Compound, Space group, Theory, Result
LaNi2Sn2, P4/nmm, r²SCAN, calculated density 8.07 g/cm³; ΔE vs. competing phases -14 meV per atom; cohesive energy (E_coh) 4.53 eV per atom; DOS at the Fermi level 0.63 per eV per atom
CaCu3Fe4O12, Im-3, r²SCAN, calculated density 5.67 g/cm³; ΔE vs. competing phases -14 meV per atom; cohesive energy (E_coh) 4.79 eV per atom; DOS at the Fermi level 0.05 per eV per atom
Pt3Sc3V2, P63/mcm, r²SCAN, calculated density 9.67 g/cm³; ΔE vs. competing phases 101 meV per atom; cohesive energy (E_coh) 5.70 eV per atom; DOS at the Fermi level 0.77 per eV per atom
CrVO4-type O4PTi, -, r2SCAN+rVV10, calculated density 3.61 g/cm³; ΔE vs. competing phases 16 meV per atom; cohesive energy (E_coh) 6.14 eV per atom